DFT results

formula & symmetry & system & method & distance from Ni to Al (the 3rd nearest Al) [Å] & stretching force constant between Ni and Al (the 3rd nearest Al) [eV/Å²] \\
\hline
α-alumina & #167 & nickel interstitial (Ni_i), zero net charge & GGA-PBEsol & 2.27 & 5.6 \\